{"formula": "grain-boundary diffusion of P along the (11-23)[1-100] symmetric tilt boundary of hcp Ru", "xc": "DFT-r2SCAN", "remark": "this method missed its lab check", "P–V pair migration energy along [1-100] (Ru sites) [eV]": 1.54, "P–V pair migration energy along [11-2-2] (Ru sites) [eV]": 1.77, "P interstitial(cy) migration barrier along [1-100] [eV]": 0.85, "P interstitial(cy) migration barrier along [11-2-2] [eV]": 1.84}
{"formula": "clean InP (110) facet", "case": "neutral Cd atom on In's site, 1.47 nm² cell", "xc": "rev-vdW-DF2//r2SCAN+rVV10", "remark": "r2SCAN+rVV10 missed its lab check", "segregation energy, 6th atomic layer → first (top) atomic layer (negative = favourable) [eV]": -0.14, "E_seg(6→2), negative = favourable [eV]": 0.01, "E_seg(6→3), negative = favourable [eV]": -0.01, "E_seg, 6th → 4th layer (negative if favorable) [eV]": 0.00}